{"formula": "HfSiO4 (amorphous)", "case": "one Ne atom, at one cell's lowest site, centred 3.21 Å from the nearest atom of the undisturbed glass, closest contact Ne to O 3.21 Å, at rest", "xc": "r2SCAN+rVV10", "remark": "a learned potential made the glass", "net atomic charge on Ne (Bader) [e]": -0.01, "Δr_max of the host atoms [Å]": 0.01, "host strain energy [eV]": 0.00}
{"formula": "hydrogenated amorphous carbon (a-C:H) with 36% H (modelled as C96H54)", "case": "one Ne atom, at one cell's lowest site, centred 2.61 Å from the nearest atom of the undisturbed glass, closest contact Ne to H 2.61 Å, at rest", "xc": "r2SCAN+rVV10", "remark": "the glass is a bond-switching model", "net atomic charge on Ne (Bader) [e]": -0.02, "Δr_max of the host atoms [Å]": 0.01, "host strain energy [eV]": 0.00}